Q: What does DFT (PBEsol) give for a 2D slab of VTaAs2Br2 (-0.5% in-plane biaxial strain)?
A: The D(E) averaged from about 0.2 eV below to about 0.2 eV above EF is 0.723 states/eV per atom, the degree of spin polarisation around EF is -32.04 %, the largest atomic spin magnetic moment is 0.732 μB, the elastic strain energy is 0.624 meV/atom and the average in-plane stress (tensile positive) is -0.512 N/m.

Task: estimate the HSE06@PBE result for rhombohedral gallium bismuth oxide GaBiO3 (R-3c).
Answer: calculated lowest direct bandgap 3.710 eV

Task: estimate the DFT (PBEsol) result for monoclinic lanthanum lutetium yttrium oxide LaLuY2O6 (Pm) (uniaxial strain ∥ [010]: -3%).
Answer: elastic strain energy 3.244 meV/atom and uniaxial stress (+ tensile, − compressive) -2.600 GPa

Q: What does HSE06@PBE give for Cd6SSe5 (P3m1) (+3.38% shear strain between [0001] and [11-20])?
A: The calculated lowest direct bandgap is 1.304 eV.